Calculations on an O atom (neighbours Ga at 1.81 Å (which has 4 O), Ga at 1.86 Å (4 O), In at 2.08 Å (5 O)) in reduced-density amorphous InGaZnO₄ (ρ = 4.75 g cm⁻³) (defect-free, quenched sample 4, 1 eV broadening, energy scale calibrated to ZnO's measured peak) with r2SCAN with a full core hole (remark: not checked against measurements; a learned potential made the glass) yield an O K-edge XAS peak cross-section (1st of 3 peaks) of 1.15 Mb, an oxygen K-edge photoabsorption cross section at peak 2 of 3 of 0.89 Mb and a photoabsorption cross-section σ at the 3rd of 3 O K-edge peaks of 0.38 Mb.

With r2SCAN + spin-orbit coupling + Boltzmann transport with a constant relaxation time, we obtain for Lu3Ru2Ge3 (Cmcm) (r2SCAN structure, axes a < b < c) (remark: the same calculation in r2SCAN missed its lab check on Hall coefficients for a constant mean free path; so anisotropic that a polycrystal's value can lie far from the mean) a 295 K ordinary Hall coeff. (low field, B along a, − for electrons, + for holes) of 12.1 ×10⁻¹⁰ m³/C, a normal Hall coefficient at 295 K (low field along b, negative for n-type conduction) of 11.2 ×10⁻¹⁰ m³/C, a low-field ordinary RH (295 K, H ∥ c) of 9.16 ×10⁻¹⁰ m³/C and an orientationally averaged weak-field ordinary Hall coefficient at 295 K of 10.8 ×10⁻¹⁰ m³/C.

Calculations on the O penetration TS at NbSi₂(101̄2) (Si-terminated) (the most weakly bound atom of an adsorbed layer of 4.9 O atoms/nm² (5 per cell), with the others left on the surface, between its most stable site on the surface and that up to 2.15 Å deep) with rev-vdW-DF2 (remark: the saddle leads to a state with another adatom moved) yield a maximum host displacement Δr_max due to all O atoms in the cell of 1.17 Å and an O-induced host strain energy (supercell total for all O atoms) of 2.79 eV.

Calculations on O on N's site in Si2N2O (Cmc21) (charge 0, spin 1/2, about C1 symmetry, nucleus: Si with 1 O at 1.62 Å and 2 N at 1.75 Å, with the most spin) with DD-PBE0 on HSE06 geometries (remark: this charge is never the stable one) yield a Voronoi spin population of the atom of 0.631 electrons.

Calculations on the aqueous protolytic equilibrium [Ti(OH)(H₂O)₅]²⁺ ⇄ [Ti(OH)₂(H₂O)₄]⁺ + H⁺ with ωB97M-V/SMD//B3LYP-D4 with 12 explicit outer waters (remark: this method missed its lab check; the method's mean absolute error on like measurements is 1.6 log units) yield a −log₁₀ Ka (T = 25 °C) of 3.9 and a standard Gibbs free energy of reaction at 25 °C of 22.4 kJ mol⁻¹.

With RPBE + Boltzmann transport with electron-phonon scattering, we obtain for Li₂PdIn (F4̄3m) (remark: the same calculation in r2SCAN missed its lab check on Hall coefficients for a constant mean free path) an ordinary Hall coefficient for ωcτ ≪ 1 at 295 K (RH < 0 for electrons) of 1.11 ×10⁻¹⁰ m³/C and a Hall mobility limited by electron-phonon scattering at T = 295 K of 12 cm²/(V s).

Calculations on the dissociation step *RhO(CH₂CHCHCH₂) → *RhO + *CH₂CHCHCH₂ on the (111) facet of Rh with RPBE//rev-vdW-DF2 (remark: close to its periodic image, so may depend on the cell's size) yield an activation barrier relative to the adsorbed reactant of 0.75 eV.

Calculations on BHF₂ on W(110) with RPBE//rev-vdW-DF2 (remark: the same calculation in rev-vdW-DF2 missed its lab check on binding energies) yield a harmonic Gibbs free energy of adsorption at 10 Pa and 200 °C of 0.63 eV, a harmonic Gibbs free energy of adsorption at 10 Pa and 300 °C of 0.89 eV and a harmonic Gibbs free energy of adsorption at 10 Pa and 400 °C of 1.14 eV.

Calculations on Si on Hf's site near the interface of amorphous HfO2 on amorphous InGaZnO4 (2.5 Å into the amorphous HfO2 from interface 2, at a site bonded to 6 O) with HSE06 (remark: one site in one model; shallow levels aren't counted; includes a wider rearrangement of the stack) yield an equilibrium charge state for EF = E_VBM of a-InGaZnO₄ of 2 e and an equilibrium defect charge in the n-type limit, EF = EC of amorphous InGaZnO₄ of 0.00 e.

With r2SCAN-D4//ωB97X-D3(BJ), we obtain for the gas-phase ion-pair formation e⁻ + SiMe3(vinyl) → SiMe3⁺ + C2H3⁻ + e⁻ (remark: not checked against measurements) a thermodynamic energy threshold E_thr at 0 K of 9.78 eV.

Calculations on (0001)-oriented wurtzite Al₀.₆₇Sc₀.₃₃N between shorted (111)-oriented platinum electrodes (8 cation planes thick, ordered alloy with zigzag chains of the rarer cation, fcc Pt strained to fit the film, abrupt single-domain model, with 1/3 H added for each outermost cation at its top interface, polarized away from the top interface, at the interface that the polarization points away from) with r2SCAN+rVV10 (remark: not checked against measurements) yield an interface distance d from the film's terminal cations to the electrode's first atomic layer of 2.78 Å, an electrode rumpling (first atomic layer) of 0.30 Å, a Bader charge per unit area of the electrode half nearer the interface of -0.23 e/nm², a mean H Bader charge (outermost H sites of the film) of 0.39 e, a mean N Bader charge (outermost N sites of the film) of -1.87 e and a maximum height of the film's H atoms above its outermost cation plane of 1.11 Å.

With PBE0-D3(BJ) on r2SCAN+rVV10 geometries, we obtain for the reaction Si-O + NH3 → Si-NH2 + H-O of one molecule with one Si-O bond in amorphous Si4O5N2 (at one 1.62 Å bond picked as typical, with the attacked Si bonded to 3 O and 1 N, and the leaving O to 2 Si at an angle of 124° to the bond) (remark: the same calculation in r2SCAN+rVV10 missed its lab check on reaction energies; a learned potential made the glass; other bonds change too; the attacked bond doesn't fully break) a reaction energy ΔE referenced to the isolated molecule and the bare glass, negative if favorable of 1.36 eV.

With HSEsol, we obtain for an Y_Hf center in HfSiO₄ (I4₁/amd) (in its lowest form at each charge) (remark: the supercell may bias an open shell's anisotropy; not checked against measurements) a minimum principal component of the elastic dipole tensor for q = 0 (positive = expansive) of 12.0 eV, a middle principal value of the elastic dipole tensor Pij at q = 0 (positive = expands the crystal) of 14.7 eV and a largest principal value of the elastic dipole tensor in charge state 0 (positive for lattice expansion) of 17.4 eV.

With r2SCAN, we obtain for an N dangling bond (backed by two Si) with added H near the interface of Si3N4 on Si(001) (4.1 Å into the amorphous Si3N4 from interface 2) (remark: one site in one model; this method missed its lab check) a d(N-H), q = 0 of 1.016 Å, a harmonic N-H stretch wavenumber, charge state 0 of 3394 cm⁻¹, an anharmonic nitrogen-hydrogen stretching wavenumber, charge 0 of 3194 cm⁻¹, a harmonic N-D stretch wavenumber at charge state 0 of 2480 cm⁻¹ and an anharmonic N-D stretch wavenumber at charge state 0 of 2373 cm⁻¹.

Calculations on I trapped at a vacancy in Ir (Fm-3m) with r2SCAN+rVV10 on rescaled r2SCAN geometries (remark: not checked against measurements; the small cell strains the interstitial, raising its energy) yield a base-10 logarithm of the number of vacancies per host atom needed to bind half of the iodine atoms at 100 °C of -135.2, a base-10 logarithm of the number of vacancies per host atom needed to bind half of the iodine atoms at 400 °C of -75.5 and a base-10 logarithm of the number of vacancies per host atom needed to bind half of the iodine atoms at 800 °C of -47.9.

With ωB97M-V/SMD//B3LYP-D4 with no outer waters and a literature proton hydration energy, we obtain for the reaction [TiCl(OH)₃(H₂O)₂](aq) ⇌ [TiCl(OH)₄]⁻(aq) + H₂O + H⁺(aq) (remark: this method missed its lab check; the method's mean absolute error on like measurements is 4.1 log units) a −log₁₀ Ka (T = 25 °C) of 1.7 and a standard Gibbs free energy of reaction at 25 °C of 9.8 kJ mol⁻¹.

Calculations on a bilayer of α-In2Se3-type In2S3 (fourfold side down) in AbBcA CbBaC stacking (sites lettered from the bottom, anions in capitals) with r2SCAN+rVV10 (remark: not checked against measurements; rough, as the gap is nearly or fully closed; a layer's own planes slip at some shifts, so it may keep its form only by symmetry) yield an energy relative to AbBcA BaAcB stacking of 0.79 meV per unit cell, a dipole potential step (upper vacuum relative to lower vacuum) of -3168.8 mV and an electron transfer from the bottom layer to the top layer of -2.13 ×10¹² cm⁻².

With r2SCAN, we obtain for polar orthorhombic (Pca21) Hf₀.₅Zr₀.₅O₂ with La on 6.25% of the cation sites and compensating vacancies on 1.56% of the O sites ((001) film at +1% biaxial strain, one quasi-random Hf15Zr15La2O63 cell, single domain, axis 1 the long one and 3 along the polarization as counted from fluorite) (remark: not checked against measurements) a stiffness tensor element c11 of 272 GPa, a stiffness tensor element c22 of 350 GPa, a stiffness tensor element c33 of 350 GPa, a stiffness tensor element c23 of 112 GPa, a stiffness tensor element c13 of 82 GPa and a stiffness tensor element c12 of 96 GPa.

With r2SCAN+rVV10, we obtain for one Kr atom in densified amorphous SiO2 (at one cell's lowest site, centred 2.73 Å from the nearest atom of the undisturbed glass, closest contact Kr to O 2.93 Å, at rest) (remark: the glass is a bond-switching model) a highest harmonic normal-mode frequency of the gas species with the glass network fixed of 110 cm⁻¹, a 2nd highest harmonic eigenfrequency of the guest with the glass immobilised of 100 cm⁻¹ and a harmonic wavenumber ν̃ of the 3rd highest guest mode in a rigid glass matrix of 80 cm⁻¹.

With PBEsol on r2SCAN geometries, we obtain for the γ-line for a rigid shift of 1/2[11̄0] on the (110) plane of CdTe (F4̄3m) (remark: not checked against measurements) an unstable stacking fault energy γ_usf with in-plane relaxation also allowed of 482 mJ/m².

Calculations on Cl_Se in freestanding 1L WSe₂ (2H phase, biaxial strain ε = +2%) with r2SCAN+rVV10 yield a favoured charge state q for EF in the middle of the gap of 1 e.

Calculations on an O atom (bonded to 1 In, 1 Ga and 1 Zn; to 1 In, 1 Ga and 2 Zn without the defect; 1.81 Å from the defect) at an O vacancy holding two H (charge +2; as one H on metal and a hydroxyl; the missing O was bonded to 1 In, 1 Ga and 2 Zn; nearest metals In at 2.0 Å, Zn at 2.2 Å, Zn at 2.4 Å, Ga at 2.6 Å and Zn at 3.5 Å) in amorphous multicomponent oxide with In, Ga and Zn cations in a mole ratio of 1:1:2 with LAK on r2SCAN geometries (remark: such values missed their lab check; a learned potential made the glass; includes a lasting rearrangement of the glass) yield a nuclear quadrupole coupling constant C_Q of ¹⁷O of 2.99 MHz.

Calculations on the reaction Me-amd* + CH3OH* → HMe-amd* + CH3O* on Ru(0001) (HMe-amd: N,N'-dimethylacetamidine, Me-amd: N,N'-dimethylacetamidinate) with optB88-vdW//rev-vdW-DF2 (remark: not checked against measurements) yield a ΔE_rxn (species adsorbed separately) of -0.29 eV.

With r2SCAN on HSE06 geometries, we obtain for the Vac_N–Al_Si center in beta-Si₃N₄ (P6₃/m) (charge -1, spin 1/2, on the N site with 3 Si at a mean 1.73 Å, about Cs symmetry, nucleus: Al with 3 N at 1.87 to 1.89 Å, part of the defect, 2.72 Å from the atom with the most spin) (remark: the isotropic part lacks core polarization) an isotropic ²⁷Al HFCC of -45.4 MHz and an axial part b of the aluminum-27 hyperfine interaction (A∥ = A_iso + 2b) of 6.73 MHz.

Calculations on oxygen vacancy (V_O) close to the interface between amorphous SiO₂ and amorphous InGaZnO₄ (model 2) (1.7 Å into the amorphous SiO2 from interface 1, at a site bonded to 2 Si) with HISS (remark: one site in one model; shallow levels aren't counted; includes a wider rearrangement of the stack) yield an equilibrium charge state for EF = E_VBM of a-InGaZnO₄ of 2 e and an equilibrium defect charge in the n-type limit, EF = EC of amorphous InGaZnO₄ of 0.00 e.

With ωB97M-V/C-PCM//B3LYP-D4, we obtain for the aqueous cleavage of the Si-Ge bond of SiH2(GeH3)-GeH3 (a cluster model of SiGe) by acid hydrolysis with H3O⁺ (3 further explicit waters, etchant at 1 mol/L, direct path with no adduct) (remark: this method missed its lab check; the change with temperature is unreliable; probably too high, as the hydronium must stay beside the bond; ωB97M-V's barriers for Ge and SiGe are far above those from measured etch rates) a log₁₀(k_TST/s⁻¹) per bond (80 °C, [etchant] = 1 M) of -16.5 and a log₁₀(k_TST/s⁻¹) per bond (160 °C, [etchant] = 1 M) of -13.0.

Calculations on gaseous GaMe2Cl (name: chlorodimethylgallium) with ωB97M-V//ωB97X-D3(BJ) yield an RMS radius of the excess-electron orbital in the relaxed anion of 2.2 Å.

Calculations on the gas-phase reaction Al(CH3CH(CH2)CH3)Cl2 → Al(CH3)Cl2 + CH3CHCH2 with rev-vdW-DF2//PBE0-D3(BJ) (remark: not checked against measurements) yield a molar enthalpy of reaction at 298 K of 75.0 kJ mol⁻¹.

Calculations on a single Zr atom on freestanding graphene containing a 21.8° tilt grain boundary composed of 5-7 rings with r2SCAN+rVV10 (remark: this method missed its lab check) yield an adsorption energy at the most stable site, relative to the isolated atom (positive = bound) of 3.01 eV, a penetration transition-state energy vs. free atom of 2.23 eV, a most favourable site energy per Zr atom relative to bulk Zr of 2.95 eV, an ETS for penetration vs. bulk Zr of 8.19 eV, an energy change from an adatom on the pristine sheet to the most stable site of -1.14 eV and a relative energy of the pass-through transition state (zero: adatom on pristine sheet) of 4.10 eV.

Calculations on the gas-phase dissociative ionization e⁻ + Hf(CH2SiMe3)Cl3 → HfCl3 + CH2SiMe3⁺ (rearranged) + 2 e⁻ with r2SCAN-D4//ωB97X-D3(BJ) (remark: not checked against measurements) yield a thermodynamic energy threshold E_thr at 0 K of 9.92 eV.

Calculations on tetragonal P42/nmc HfO₂ with Sc and Nb substituting 6.25% and 6.25% of the cations, respectively (stress-free, one quasi-random Hf28Sc2Nb2O64 cell) with r2SCAN+rVV10 (remark: the tetragonal cell is distorted, and is tetragonal only on average; the cell is held, and may deform if free) yield an effective polar phonon wavenumber of 192 cm⁻¹.

With PBEsol, we obtain for a Siᵢ center in cubic diamond (C) (charge -1, 1 unpaired electron) (remark: from a small supercell, whose images affect the defect strongly) a Si self-force constant along the softest principal axis of 44.0 eV/Å², an on-site force constant of Si along the intermediate principal axis of 45.8 eV/Å² and an on-site force constant of Si along the stiffest direction of 69.1 eV/Å².